Calculated properties

Mg6AlO8 in Fm-3m, no. 225 | r²SCAN | density of states at the Fermi level: 0.39 per eV per atom
ScCo2RuB in P4/mmm | r²SCAN | CIELAB lightness L*: 78 | a* (CIELAB colour): -2 | CIELAB b* (+ yellow, − blue): 0.00 | CIELAB chroma: 2
Hf2AgIn3 in P4/mmm, no. 123 | r²SCAN | V/N: 20.8 A^3/atom
La3MgIn in Cmcm | r²SCAN | La-5d N(EF) per eV per La atom: 0.83 | La-4f N(EF) per eV per La atom: 0.089 | In-5s N(EF) per eV per In atom: 0.019 | In-5p N(EF) per eV per In atom: 0.33